First-principles data

When substitutional Si on the Ga site adjacent to substitutional Cd on the Ga site in wurtzite GaN [P63mc, No. 186] (charge +1, spin 1/2, about C1 symmetry, nucleus: Ga with 4 N at 1.93 to 1.95 Å, 1.95 Å from the atom with the most spin, the lower in isotropic coupling's size of 2 such) is calculated with DD-PBE0 on HSE06 geometries (remark: the isotropic part lacks core polarization), the isotropic ⁶⁹Ga hyperfine coupling a is -78.2 MHz and the axial ⁶⁹Ga hyperfine coupling b (A∥ = a + 2b) is 1.55 MHz.